DFT results

indium zinc oxide (amorphous, 5 In per 1 Zn), O atom (bonded to 3 In; 1.67 Å from the defect) at interstitial H (charge -1; as a hydroxyl; nearest metals In at 2.4 Å, In at 2.6 Å, In at 2.6 Å, In at 2.9 Å and In at 3.0 Å)
functional: r²SCAN
remark: not checked against measurements; a learned potential made the glass; it may ionize in a larger cell; metals trap two of the electrons, and in HSE06 such forms are almost never as stable as charge +1; includes a lasting rearrangement of the glass; without the cell's charged background, about 0.2 eV higher per unit of positive charge; with the core hole its sign may differ
initial-state chemical shift of the O 1s binding energy from its mean in the defect-free film: -0.37 eV
O 1s BE shift (initial state only, same atom, defective minus pristine): 0.07 eV

amorphous mixed oxide of indium, gallium and zinc in the atomic proportions 3:1:2, O atom (of a hydroxyl; neighbours Ga at 1.91 Å (which has 5 O), Zn at 2.02 Å (4 O); H at 0.989 Å; 0.99 Å from the defect) at interstitial H (charge -1; as a hydroxyl; nearest metals Zn at 2.3 Å, Ga at 2.4 Å, Zn at 2.7 Å, In at 2.8 Å and Ga at 2.8 Å)
functional: r²SCAN
remark: not checked against measurements; a learned potential made the glass; it may ionize in a larger cell; metals trap two of the electrons, and in HSE06 such forms are almost never as stable as charge +1; includes a lasting rearrangement of the glass; without the cell's charged background, about 0.2 eV higher per unit of positive charge; with the core hole its sign may differ
initial-state chemical shift of the O 1s binding energy from its mean in the defect-free film: 0.41 eV
O 1s BE shift (initial state only, same atom, defective minus pristine): 0.79 eV

amorphous mixed oxide of indium, gallium and zinc in the atomic proportions 1:1:4, O atom (bonded to 4 Zn; 3.80 Å from the defect) at an O vacancy holding two H (charge 0; as two H on metals; the missing O was bonded to 1 Ga and 2 Zn; nearest metals Zn at 1.8 Å, Zn at 1.9 Å, Ga at 2.4 Å, Zn at 3.3 Å and Ga at 3.3 Å)
functional: r²SCAN
remark: not checked against measurements; a learned potential made the glass; with the core hole its sign may differ
initial-state chemical shift of the O 1s binding energy from its mean in the defect-free film: -0.53 eV
O 1s BE shift (initial state only, same atom, defective minus pristine): -0.07 eV

gallium zinc oxide (amorphous, 5 Ga per 1 Zn), O atom (bonded to 3 Ga; 2.31 Å from the defect) at an O vacancy (charge +2; the missing O was bonded to 4 Ga; nearest metals Ga at 1.9 Å, Ga at 2.1 Å, Ga at 2.2 Å, Ga at 2.4 Å and Ga at 3.6 Å)
functional: r²SCAN
remark: not checked against measurements; a learned potential made the glass; without the cell's charged background, about 0.2 eV higher per unit of positive charge; with the core hole its sign may differ
initial-state chemical shift of the O 1s binding energy from its mean in the defect-free film: 0.66 eV
O 1s BE shift (initial state only, same atom, defective minus pristine): 0.66 eV